Calculated properties

A neutral vacant aluminum site (site 8 of 9) in Pt₄Cu₂Al₉ [P3m1] (45-atom supercell) was studied in r2SCAN, where its average outward displacement of the defect's nearest neighbors equals -0.069 Å and its maximum atomic displacement in the host lattice equals 0.250 Å.